DFT results

Crystal	Symmetry	System	Theory	Electronic DOS in a window of about ±0.2 eV centered on the Fermi energy [states/eV per atom]
TiRh3	P63/mmc	(10-10) surface, 9.4 Å film	PBEsol	0.912